Sb substituting for Bi (site 2 of 4) in GeBi4S7 (space group Cm) (1 in 12) was studied in r2SCAN+rVV10+SOC, where its ΔE_sub equals 0.06 eV.
Sn substituting for P (site 3 of 3) in Ga3Al2P5 (space group C2) (1 in 15) was studied in PET-MAD-S 1.6 (machine-learned potential), where its ΔE_sub equals 2.71 eV.
Within r²SCAN, a Si atom occupying an Al lattice site (site 5 of 6) in monoclinic Al3N2P (space group Cm) (on 1 of 36 sublattice sites) (remark: doubtful) is found to have a ΔE_sub of 1.43 eV.
Within PBEsol, an Ir atom occupying a Ta lattice site in TiAl3-type Pd3Ta (on 1 of 9 sublattice sites) is found to have a ΔE_sub of 2.30 eV.
A Te atom occupying a Br lattice site in tetragonal PdRb2I2Br4 (space group I4/mmm) (on 1 of 16 sublattice sites) was studied in r²SCAN (remark: doubtful), where its ΔE_sub equals 1.43 eV.
Te substituting for Se (6-fold site) in ScAgSe2 (space group R3m) (1 in 14) was studied in PBEsol, where its ΔE_sub equals 0.62 eV.
Within r2SCAN+rVV10, Cu substituting for Pd (site 2 of 2) in Pd2P2O7 (space group C2/c) (1 in 8) (remark: doubtful: it includes the strain energy of another functional's geometry) is found to have a ΔE_sub of -1.04 eV.
Within PET-OMAD-S (machine-learned potential), a Ti atom occupying a Ta lattice site in orthorhombic FeTaSi (space group Pnma) (on 1 of 8 sublattice sites) is found to have a ΔE_sub of -0.33 eV.
Within rMS-RPBEl, Co substituting for Ni (12-fold site) in CeNi9Si2 (space group I41/amd) (1 in 18) (remark: doubtful: it includes the strain energy of another functional's geometry) is found to have a ΔE_sub of 0.31 eV.
Within r²SCAN, a Ga atom occupying a Ge lattice site (site 1 of 3) in monoclinic Ni2Pt3Ti5Ge5 (space group C2) (on 1 of 10 sublattice sites) is found to have a ΔE_sub of 0.69 eV.
A Ge atom occupying a B lattice site (site 5 of 5) in orthorhombic MgB7 (space group Imma) (on 1 of 56 sublattice sites) was studied in PBEsol (remark: doubtful: it relaxed to a cell whose proportions differ from the given one's by over 8%), where its ΔE_sub equals 3.67 eV.
Within vdW-DF3-opt2, a Hg atom occupying a Cd lattice site (site 3 of 8) in trigonal ordered CdS0.25Se0.75 (space group P3m1) (on 1 of 24 sublattice sites) (remark: doubtful: it includes the strain energy of another functional's geometry) is found to have a ΔE_sub of 0.90 eV.
Cu substituting for Ni (site 1 of 5) in MoMnNi14 (space group P4/mmm) (1 in 28) was studied in r²SCAN, where its ΔE_sub equals -0.06 eV.
Within r²SCAN, a Sn atom occupying an As lattice site in tetragonal In2La5As (space group I4/mcm) (on 1 of 4 sublattice sites) is found to have a ΔE_sub of 0.82 eV.
Within PBEsol, Sb substituting for Bi (next to 4 Bi and 4 La) in LaGaBi2 (space group P6/mmm) (1 in 24) is found to have a ΔE_sub of -0.16 eV.
An Al atom occupying a Si lattice site (site 2 of 4) in monoclinic Ni3TiSi8 (space group C2/m) (on 1 of 24 sublattice sites) was studied in PET-MAD-S 1.6 (machine-learned potential), where its ΔE_sub equals -0.67 eV.